{"compound": "Cu3AsSe4", "space_group": "I-42m", "method": "DFT-r2SCAN", "thermal pressure coefficient along the a axis at 300 K [MPa/K]": 2.3, "temperature derivative of thermal pressure in the b direction at 300 K [MPa/K]": 2.3, "temperature derivative of thermal pressure in the c direction at 300 K [MPa/K]": 2.3}